DFT results

Compound & Symmetry & Theory & net magnetic moment μ [μB/atom] \\
\hline
Al$_{7}$Cu$_{3}$Co$_{4}$ & No. 156 & DFT (PBEsol) & 0.21 \\